Calculated properties

With r2SCAN meta-GGA, we obtain for LiFeRh2 (space group Fm-3m) a net magnetization of 0.00 μ_B/atom.

With r²SCAN+U, we obtain for NaNiMn12Fe3W6O36 (space group P1) a computed band gap of 1.24 eV.

With r²SCAN+rVV10, we obtain for ordered Mg0.5Hg0.5S (space group Pna21) an incompressibility of 61 GPa.

With G0W0 with spin-orbit coupling, we obtain for Rb3SbTe3Se (space group R3m) a computed band gap of 2.03 eV.

Calculations on MnAs2O6 (space group P-31m) with r2SCAN meta-GGA yield an incompressibility of 155 GPa.

With r2SCAN meta-GGA, we obtain for Sc2Mn3Si (space group C2) a volumetric mass density of 4.76 g/cm³, an E_hull (compound itself excluded from the hull) of 47 meV/atom, an E_coh of 4.10 eV atom⁻¹ and a density of states at the Fermi level of 0.77 per eV per atom.

Calculations on RhVS4 (space group P21/c) with r²SCAN+rVV10 yield a V/N of 16.8 Å3/atom.

With r²SCAN+rVV10, we obtain for ZrMoO5 (space group P21/c) a volumetric mass density of 5.20 g/cm³, an E_hull (compound itself excluded from the hull) of 52 meV/atom and an E_coh of 6.53 eV atom⁻¹.

With HSE06 hybrid DFT, we obtain for Y2Zr2O7 (space group P1) a computed band gap of 5.47 eV.

With r²SCAN+rVV10, we obtain for NbSeF2 (space group Cmmm) a V/N of 15.3 Å3/atom.

Calculations on LuB3O6 (space group Pca21) with DD-r²SCANH with spin-orbit coupling yield a DD-r²SCANH Eg(min. direct) − Eg(fundamental) of 0.13 eV.

Calculations on a Ti4Mn2InSn(103) slab (space group P-4m2) with r2SCAN meta-GGA yield a specific surface energy of 1.58 J/m².

Calculations on Ti3MoAl2 (space group P4/mmm) with r2SCAN meta-GGA yield a V/N of 16.1 Å3/atom.

Calculations on Ti3Cu3Sb4 (space group P-3m1) with r²SCAN+rVV10 yield a net magnetization of 0.00 μ_B/atom.

With r2SCAN meta-GGA, we obtain for ordered Hf0.5Zr0.5Pd3 (space group R-3m) a computed band gap of 0.00 eV.

With r2SCAN meta-GGA, we obtain for MoIrAl3 (space group Pnma) a computed band gap of 0.00 eV.

Calculations on NbRuWTe6 (space group Pmn21) with r²SCAN+rVV10 yield a V/N of 25.9 Å3/atom.

Calculations on FeGa4 (space group Im-3m) with r2SCAN meta-GGA yield a volumetric mass density of 6.53 g/cm³, an E_coh of 3.28 eV atom⁻¹ and a density of states at the Fermi level of 0.286 per eV per atom.

Calculations on MnZr3N5 (space group P21/c) with r2SCAN meta-GGA yield a V/N of 11.8 Å3/atom.

Calculations on a V2(CN2)N2(001) slab (space group C2/m) with r2SCAN meta-GGA yield a specific surface energy of 0.32 J/m².

Calculations on Mn2Cu (space group Immm) with r2SCAN meta-GGA yield a formation enthalpy of -0.03 eV atom⁻¹.

With r2SCAN meta-GGA, we obtain for Ag3VO4 (space group R-3) a formation enthalpy of -1.20 eV atom⁻¹.

Calculations on Mg8Fe2O11 (space group C222) with r2SCAN meta-GGA yield a largest local moment of 3.74 Bohr magnetons, a magnetic polarization J of 0.00 T and an energy gain of the FM state over the most stable alternative spin configuration of -345 meV per magnetic atom.

Calculations on BaCaVO(PO4)2 (space group P21/c) with r²SCAN+U yield a volumetric mass density of 3.95 g/cm³ and an E_hull (compound itself excluded from the hull) of -8 meV/atom.